A Ta substitutional on Zr (Ta(Zr)) in ZrSiO4 (zirconium orthosilicate) [I41/amd] (substitution level 1/8) was studied in PBEsol+SOC, where its net spin moment of the cell equals 0.977 μB, its largest spin moment on one atom equals 0.678 μB and its largest orbital moment on one atom, in size equals 0.220 μB.
The neutral Y vacancy (V(Y)) (site 3 of 3) in Y4S3O4 [Amm2] (supercell size: 33 atoms) was studied in DFT-LDA, where its net spin moment of the cell equals 0.932 μB and its largest spin moment on one atom equals 0.232 μB.
Within GGA-PBEsol, the neutral O vacancy (V(O)) (site 2 of 3) in Cs4Fe2O5 [C2/c] (supercell size: 44 atoms) (remark: not the ground state; doubtful: the moment doesn't fit the electron count, so bands are partly filled on this k-mesh) is found to have a net spin moment of the cell of 36.78 μB and a largest spin moment on one atom of 3.516 μB.
A Pd substitutional on Cr (Pd(Cr)) in rock-salt chromium mononitride (substitution level 1/16) was studied in r²SCAN (remark: not the ground state; doubtful), where its net spin moment of the cell equals 45.29 μB.
A Gd substitutional on Ca (Gd(Ca)) in ilmenite-type calcium tin oxide (12.5% Gd doping) was studied in HSE (remark: doubtful), where its net spin moment of the cell equals 7 μB and its largest spin moment on one atom equals 6.927 μB.
The neutral Ba vacancy (Vac(Ba)) in BaTiV2O8 [C2/m] (supercell size: 48 atoms) was studied in r²SCAN, where its net spin moment of the cell equals 2 μB and its largest spin moment on one atom equals 0.152 μB.
A Ni substitutional on vanadium (Ni(V)) (site 1 of 2) in MnV2ZrO6 [R3] (substitution level 1/8) was studied in r2SCAN+rVV10, where its net spin moment of the cell equals 5 μB and its largest spin moment on one atom equals 4.253 μB.
A Br substitutional on O (Br(O)) (site 3 of 3) in beta-trilithium phosphate [Pmn21] (substitution level 1/16) was studied in AM05, where its net spin moment of the cell equals 1 μB and its largest spin moment on one atom equals 0.449 μB.
Within rVV10, a Mn substitutional on Hf (Mn(Hf)) in CdI2-type hafnium(IV) selenide (substitution level 1/9) is found to have a net spin moment of the cell of 3 μB and a largest spin moment on one atom of 3.030 μB.
Within PBE0, a neutral As-on-Ga antisite (site 1 of 3) in In3Ga3As2Sb4 [P3m1] (36-atom cell) (remark: doubtful) is found to have a net spin moment of the cell of 0.500 μB and a largest spin moment on one atom of 0.101 μB.
Within GGA-PBEsol, the neutral In vacancy (V(In)) (site 3 of 5) in In5Ga2P3As4 [Cm] (supercell size: 42 atoms) (remark: doubtful: the moment doesn't fit the electron count, so bands are partly filled on this k-mesh) is found to have a net spin moment of the cell of 0.542 μB and a largest spin moment on one atom of 0.097 μB.
The neutral Nb vacancy (V(Nb)) (4-fold site) in MgTiNb2O8 [C2] (supercell size: 24 atoms) was studied in AM05, where its net spin moment of the cell equals 5 μB and its largest spin moment on one atom equals 0.985 μB.
Ge substituting for N in Na5MoNO4 [Cmcm] (1 in 4) was studied in B3PW91, where its net spin moment of the cell equals 1 μB and its largest spin moment on one atom equals 0.289 μB.
Within PBEsol+SOC, Ge substituting for B in SrB2PtO6 [R-3] (1 in 8) is found to have a net spin moment of the cell of 0.983 μB, a largest spin moment on one atom of 0.555 μB and a largest orbital moment on one atom, in size of 0.182 μB.
Within HSE12s, a neutral native O interstitial (O(i)) in SrRhCoO6 [P312] (supercell size: 27 atoms) is found to have a net spin moment of the cell of 10 μB and a largest spin moment on one atom of 1.225 μB.
Within GGA-PBEsol, Mn substituting for B in chalcopyrite CuBSe2 [I-42d] (1 in 10) is found to have a net spin moment of the cell of 4 μB and a largest spin moment on one atom of 3.642 μB.